rhombohedral SnSi3CGe3 (space group R3m), In replacing Sn (In_Sn), 1 of 4 replaced / r²SCAN / DOS near E_F (about ±0.4 eV) 0.111 states/eV per atom